Calculated properties

gaseous HfCl3(acac), name: (acetylacetonato)trichlorohafnium; ωB97X-D3(BJ); shortest centre–ligand Hf–Cl bond distance 2.346 Å; maximum Hf–Cl distance (central atom to ligand) 2.365 Å; shortest centre–ligand Hf–O bond distance 2.057 Å; maximum Hf–O distance (central atom to ligand) 2.131 Å; minimum Cl-Hf-Cl angle 99 degrees; max. bond angle Cl-Hf-Cl 117 degrees
gaseous HfCl3(NC4H8), NC4H8: pyrrolidino; PBE0-D3(BJ); shortest Hf-Cl bond length (center to ligand) 2.324 Å; d_max(Hf-Cl), center to ligand 2.335 Å; Hf-L bond length (L bound through N) 1.965 Å; intrinsic atomic orbital charge on the central Hf 1.27 e; QTAIM charge on the central Hf 2.42 e
gaseous HfCl3(StBu)⁻, doublet, anion of: (tert-butanethiolato)trichlorohafnium; ωB97X-D3(BJ); shortest centre–ligand Hf–Cl bond distance 2.423 Å; maximum Hf–Cl distance (central atom to ligand) 2.434 Å; Hf–S separation 2.434 Å; minimum Cl-Hf-Cl angle 100 degrees; max. bond angle Cl-Hf-Cl 129 degrees; smallest Cl–Hf–S bond angle 101 degrees
gaseous HfCl3(NHMe)⁻, doublet, anion of: trichloro(methylamido)hafnium; ωB97X-D3(BJ); shortest centre–ligand Hf–Cl bond distance 2.437 Å; maximum Hf–Cl distance (central atom to ligand) 2.459 Å; Hf–N separation 2.062 Å; minimum Cl-Hf-Cl angle 95 degrees; max. bond angle Cl-Hf-Cl 158 degrees; smallest Cl–Hf–N bond angle 90 degrees